compound, case, method, remark, s-orbital spin population in the atom's PAW sphere [electrons], p-orbital spin population in the atom's PAW sphere [electrons]
low-density a-InGaZnO4 (ρ = 4.75 g/cm³), "O atom (neighbours Ga at 1.85 Å (which has 4 O), Zn at 1.90 Å (4 O), Zn at 1.94 Å (4 O); 2.35 Å from the defect) at interstitial H (charge 0; as H on metal; nearest metals Zn at 1.8 Å, Zn at 1.8 Å, In at 2.7 Å, Ga at 2.9 Å and In at 3.1 Å)", HSE06 on r²SCAN geometries, a learned potential made the glass; the structure isn't a minimum in HSE06; this form is never the stable one in HSE06, 0.006, 0.105